Computed values

When the band of the rock of CH3 bonded to N (the 2nd highest in wavenumber of 3 such; 6 modes per cell) at the reacting site after the step Hf(NEtMe)4 → Hf(NEtMe)3* + NEtMe* on clean β-Si3N4(0001) surface (1.5 nm² cell) is calculated with PBEsol (remark: not checked against measurements; the product may have lower forms), the IR intensity per cell with the field normal to the surface is 5.4 km/mol.

We ran rev-vdW-DF2 on the band of the O-H stretch of OH bonded to Hf (the 2nd highest in wavenumber of 3 such; one mode per cell) at the reacting site before the step Hf-O-H* + ZrCl4 → Hf-O-ZrCl3* + HCl (earlier: HfCl4 binds at O-H and loses Cl as HCl, then H2O replaces the grafted group's Cl with OH, releasing HCl (three times)) on (101)-oriented alpha-cristobalite SiO2 with 4.9 Q3 Si-OH surface sites per nm² (1.6 nm² cell) (remark: not checked against measurements) and found that its IR intensity per cell with the field normal to the surface is 0.6 km/mol.